Within r2SCAN+U with the gap of HSE06, with independent particles, Cu3Ge5K2O14 [P-1] is found to have a film's extinction coefficient k at 248 nm of 0.15 and a film's refractive index n at 248 nm of 2.01.
Within HSE06, Se4Tl3V [I-43m] is found to have a calculated least direct gap of 2.31 eV.
Within r2SCAN+rVV10, Ge3Se2Te [P-3m1] is found to have a density of 5.51 g/cm³, an energy above competing phases of 20 meV/atom, a cohesive energy of 3.50 eV/atom and a states at Fermi level of 0.08 per eV per atom.
HfGeS [P4/nmm] was studied in r2SCAN+rVV10, where its ratio of the second-greatest to the greatest of the three principal plasma energies equals 1, its share of sunlight that a flat surface absorbs equals 53 %, its transmittance of daylight through a film 10 nm thick equals 31 %, its plasmonic quality −ε1/ε2 at 633 nm equals 0.00, its reflectance at 633 nm equals 42 % and its contrast of the reflectance between polarisations at 633 nm equals 1 points.
cubic Laves phase Ir2Sc was studied in r2SCAN, where its shear modulus equals 107 GPa and its Young's modulus equals 279 GPa.
Within r2SCAN+U, Fe2Li6O7 [P21212] is found to have a largest atomic moment of 3.08 μB, a magnetisation of 0.00 T and a lead of parallel spins over the best other order of -61 meV per magnetic atom.
When Cr2Nb4Si5 (Ibam) is measured, the density is 6.41 g/cm³ (Si5V6 type, X-ray density, X-ray diffraction). Cr2Nb4Si5 [Ibam] was studied in PBEsol, where its density equals 6.63 g/cm³, its energy above competing phases equals 32 meV/atom and its states at Fermi level equals 0.80 per eV per atom.
CdMg2Se4Zn [I-42m] (temperature: 300) was studied in Boltzmann equation in r2SCAN+rVV10, where its mean lattice thermal conductivity at 300 K by the Boltzmann equation in r2SCAN equals 7.19 W/(m K), its lattice thermal conductivity in its worst direction at 300 K by the Boltzmann equation in r2SCAN equals 6.29 W/(m K), its ratio of the best direction's lattice thermal conductivity to the worst's at 300 K by the Boltzmann equation in r2SCAN equals 1.21 and its mean width of the phonons, as a share of their frequency, in r2SCAN with dispersion forces at 300 K equals 0.9 %.
GaN2Sc3 [P63/mmc] was studied in phonons alone in PBEsol, at 300 K, where its mean free path of electrons at 300 K equals 6.7 nm.
2H-barium cobaltite was studied in r2SCAN+DMFT at 600 K with no U on the anions, where its daylight transmittance of a 10 nm film by DMFT equals 71.5 %, its reflectance at 633 nm by DMFT equals 18 % and its paramagnet's gap in DMFT's optics equals 0.0 eV.
Within PBEsol, from the optical spectrum, Ga16Pd3Y4 [P4/mmm] (wavelength: 633, thickness: 10) is found to have a plasma energy of the free electrons of 3.63 eV.
NpO12Sc6 [R-3] was studied in an independent-particle absorption spectrum (r2SCAN, shifted to HSE06's gap), where its Abbe number equals 34.4, its long-wave birefringence by independent particles equals 0.055, its spread of the onset of absorption between polarisations equals 0.11 eV, its long-wave refractive index by independent particles equals 2.06, its electronic permittivity by independent particles equals 4.26 and its limiting solar efficiency of a film 100 nm thick equals 0.0 %.
Within r2SCAN, Li2CaBr4 [C2/m] is found to have a volume of 29 Å³/atom.
a Hf3Ni2Si3(010) slab [Cmcm] (NSP calculation) was studied in r2SCAN, where its surface energy equals 2.1 J/m2.
Within r2SCAN, a Ca2InN4P(110) slab [Pmn21] is found to have a surface energy of 0.8 J/m2.
BaSr2MgSi2O8 [P-3m1] was studied in r2SCAN+rVV10, where its density equals 4.77 g/cm³, its energy above competing phases equals -23 meV/atom and its cohesive energy equals 6.21 eV/atom.